Calculated properties

gaseous Te(OiPr)2, name: diisopropoxotellurium / ωB97X-D3(BJ) / ZPE correction 5.380 eV
GaAlAs2 (P-4m2) with a substitutional Zn concentration of 6.8×10²⁰/cm³ (6.25% of Al lattice sites), ordered alloy, periodic dopants in charge state q = 0, undoped lattice parameters from r2SCAN, w/o SOC / LAK on r2SCAN geometries (remark: not checked against measurements) / depth of the Fermi level below the VBM 0.176 eV / Fermi level position below the conduction band minimum 1.922 eV
amorphous ternary oxide containing indium and gallium in a mole ratio of 2 to 1, O atom (bonded to 3 In and 1 Ga at 1.87 to 2.31 Å), defect-free, melt-quenched sample 3 / HSE06 on r2SCAN geometries (remark: such values missed their lab check; a learned potential made the glass; the sign means little, as η is near 1) / ¹⁷O quadrupolar coupling constant C_Q 2.93 MHz
V/Ni(100) (single adatom) / RPBE (remark: functionals disagree on its spin) / nearest Ni neighbor distance in the transition-state geometry of the most favorable hop 2.17 angstrom / adatom z coordinate at the saddle point of the easiest hop, with the clean surface's topmost atom at z = 0 1.59 angstrom / Bader charge at the transition state of the lowest-barrier hop 0.74 e / adatom spin moment magnitude (Hirshfeld) at the lowest-barrier hopping saddle point 2.50 μ_B
CH3N* → CH3* + N* on the Al-terminated NiAl(100) surface / r2SCAN+rVV10//rev-vdW-DF2 (remark: not checked against measurements) / surface reaction energy ΔE, each adsorbate in its own cell -1.12 eV
wurtzite GaN (space group P63mc), Sn on Ga's site next to interstitial H, charge +1, spin 1/2, about Cs symmetry, nucleus: N with 3 Ga at 1.95 to 1.96 Å and 1 Sn at 2.07 Å, 2.07 Å from the atom with the most spin, mean of 2 alike / r2SCAN on HSE06 geometries (remark: this charge is never the stable one; in a test radical the isotropic part was over 25% off the all-electron value) / isotropic ¹⁴N hfcc 29.2 MHz / ¹⁴N anisotropic hyperfine constant b (A∥ = a + 2b) 5.10 MHz
gaseous VI4, name: vanadium tetraiodide / binary-encounter-Bethe (BEB) theory on Hartree-Fock orbitals with an ωB97M-V threshold (remark: not checked against measurements; its ionization threshold is unsure) / k_iz (Maxwellian, T_e = 2 eV) 9.6e-16 m³/s / k_iz (Maxwellian, T_e = 3 eV) 7.5e-15 m³/s
aminated monoclinic HfO2(001), with 3.8 bridging NH2 and 3.8 bridging OH per nm², C atom (in C5H7O2; bonded to O and 2 C; one of 2 alike) of reacted acetylacetone (enol) (split into C5H7O2 (on Hf) and H (on N)), coverage 0.95 per nm² / PBEsol ΔSCF on r2SCAN+rVV10 geometries (remark: not checked against measurements; the surface is metastable, as it has a lower form; other products may be lower; less sure, as electrons probably drifted into a level that the hole pulls down) / C 1s BE shift vs. C bound to O and 2 C in Hacac vapor, r(C–O) 1.25 Å, r(C–C) 1.43–1.50 Å -1.10 eV
a free-standing (001) film of 6 cation layers cut from polar orthorhombic (Pca21) Hf0.5Zr0.5O2, polar axis c, Hf and Zr in alternate planes, with 1 × (Cl⁻ added on the positive face and H⁺ added on the negative face) per 26 Å² cell / HSE06 on r2SCAN+rVV10 geometries (remark: not checked against measurements; rough, as the bare film leaves this phase) / E_ads per charge pair put on the faces of the bare film by taking up HCl (negative if favourable) -0.694 eV
a Ge dangling bond (backed by three Si) near the interface of SiO2 on relaxed Si0.75Ge0.25(001), 0.5 Å into the Si0.75Ge0.25 from interface 2, total charge 0, reaction: Ge• + H2O → Ge-OH + H / DFT-HSE06 (remark: one path at one site in one model; the released atom ends up bonded, not free; the products have a lower arrangement; not checked against measurements) / activation energy for the reverse reaction, E_a,r 0.54 eV / ΔE_rxn 1.38 eV
a-In-Ga-Zn-O (In:Ga:Zn = 3:1:1) containing an O_i defect, site where the defect of charge 0 relaxes into a peroxide species, one O with Zn and Ga neighbors at 1.97 and 2.04 Å, its partner with In neighbors at 2.09 and 2.19 Å / DFT-r2SCAN (remark: a learned potential made the glass; not checked against measurements, and a related check on crystals missed; one site in one model; includes a lasting rearrangement of the glass) / (-2/0) defect level above the top of the valence band 0.73 eV
zinc blende InP, phosphorus-phosphorus pair (P_In–P_In), charge 0, C1 symmetry, local vibrational mode: the highest of 15 found about its light atoms / HSE06 at r2SCAN's lattice (remark: further local modes may be missing) / harmonic wavenumber for a supercell of 64 lattice sites with single-k-point sampling 451 1/cm
1L PbSnSSe (SnS-type, top Sn/S, bottom Pb/Se), with the ferroelectric distortion removed, cell fully relaxed / DFT-r2SCAN (remark: not checked against measurements) / energy difference ΔE relative to the polar phase 87.49 meV per 4-atom cell
O vacancy near the amorphous HfO2/amorphous SiO2 interface, d_int = 0.3 Å (in a-HfO2, from interface #1) / DFT-r2SCAN (remark: one site in one model; shallow levels aren't counted; a lower structure may be missing) / q(E_F = E_CBM), a-HfO2 -2 e
B-Nb2O5 (space group C2/c), barium incorporated on the niobium sublattice (Ba_Nb) / DFT-HSE06 / maximum stable charge state, q_max 3 e / lowest charge state that is stable -3 e
bare w-ZnO(10-10), ordered monolayer of the phosphonic acid C2H7O3P (R-PO(OH)2 → RPO3H* + H*, R = ethyl, H* on a surface anion), molecular coverage 2.39 nm⁻², 2 per periodic cell / BEEF-vdW on rev-vdW-DF2 geometries (remark: this kind of calculation missed its lab check; such changes were mostly too negative; protons moved, so the layer isn't quite the equation's product) / coating-induced work function change Δφ from the vacuum level shift under flat-band conditions -0.06 eV
In vacancy close to the interface between HfO2 and the In-terminated InAs(001) surface, 6.7 Å into the InAs from interface 2, the lower cation-terminated (001) face of InAs against HfO2, at a site bonded to 4 As / DFT-HSE06 (remark: one site in one model) / net spin polarization N↑ − N↓ in charge state -2 1 μ_B / shortest As-As distance across the vacancy in charge state -2 3.64 angstrom / maximum on-site spin moment from Hirshfeld partitioning, on As, charge state -2 0.58 μ_B
single Ru adatom at an A step (with a square microfacet) of Hf(0001) / transition-state theory on RPBE with PBEsol's prefactor (remark: the same calculation in r2SCAN+rVV10 missed its lab check on barriers; the slab's magnetism may be an artefact; the prefactor is assumed, and may be tenfold off) / push-out rate per path for descending the step at 25 °C 58 s⁻¹ / push-out rate per path for descending the step at 100 °C 8300 s⁻¹ / push-out rate per path for descending the step at 250 °C 2.4e+06 s⁻¹ / push-out rate per path for descending the step at 400 °C 5.6e+07 s⁻¹
NbSi2 (space group P6222), manganese incorporated on the niobium sublattice (Mn_Nb), rich limits from the elemental reference phases or the onset of spontaneous vacancy formation, neglecting secondary compound phases / PBEsol on r2SCAN geometries (remark: not checked against measurements) / solution energy of Mn under Nb-rich conditions, relative to bulk Mn 1.49 eV / solution energy of Mn under Si-rich conditions, relative to bulk Mn -0.49 eV
bare β-Ga2O3(010), reaction H2 → H* + H* (dissociative adsorption), surface supercell of 1.37 nm² / r2SCAN+rVV10 / transition-state interatomic distance of the H–O bond made in the reaction 1.59 angstrom / transition-state interatomic distance of the H–Ga bond made in the reaction 1.86 angstrom / TS bond length of the H–H bond that is cleaved 0.84 angstrom / ν_i(TS), lower bound 301 1/cm
α-cristobalite SiO2(101) with a single-silanol density of 4.9 nm⁻², band of the Ru-O stretch of OH bonded to Ru (one mode per cell) at the reacting site after the step O-Ru(C5H5)* + H2O → O-Ru(OH)* + CpH (earlier: RuCp2 binds at O-H and loses Cp as CpH), simulation cell of 1.6 nm² / rev-vdW-DF2 (remark: the product may have lower forms) / mean bond length ⟨r⟩ of the stretching bonds 1.931 angstrom
amorphous ternary oxide containing gallium and zinc in a mole ratio of 2 to 1, H atom (of a hydroxyl; nearest O at 0.988 and 1.63 Å; its O has Zn at 1.85 Å (which has 4 O), Zn at 1.95 Å (3 O)) at interstitial H (charge -1; as a hydroxyl; nearest metals Zn at 2.3 Å, Ga at 2.4 Å, Ga at 2.5 Å, Zn at 2.6 Å and Ga at 3.3 Å) / LAK on r2SCAN geometries (remark: such values missed their lab check, which had only other elements; a learned potential made the glass; it may ionize in a larger cell; metals trap two of the electrons) / ²H NMR quadrupolar coupling parameter C_Q 0.212 MHz / EFG asymmetry parameter η 0.06
surface reaction CH3CH2I(ads) → C2H5(ads) + I(ads) on Cp-covered Ir(111) (1.9 Cp nm⁻²), A = 1.61 nm² / RPBE//rev-vdW-DF2 (remark: the layer has a lower arrangement that the search missed; any barrier to entering the layer is left out; further bonds break past the saddle) / transition-state level on the energy profile, with the gas-phase reactant as zero 0.64 eV
a Ge dangling bond (backed by three O) near the interface of nitrided GeO2 on Ge(001), 5.1 Å into the amorphous GeO2 from interface 1, total charge 0, reaction: Ge• + H2O → Ge-OH + H / RPBE + transition-state theory with a kT/h prefactor (remark: one path at one site in one model; the released atom ends up bonded, not free; not checked against measurements) / log₁₀ of the forward reaction rate (s⁻¹) including zero-point energy at 125 °C -6.5 / log₁₀ of the forward reaction rate (s⁻¹) including zero-point energy at 400 °C 1.6 / log10 k_r (s⁻¹, ZPE-corrected, T = 125 °C) -3.9 / log10 k_r (s⁻¹, ZPE-corrected, T = 400 °C) 3.2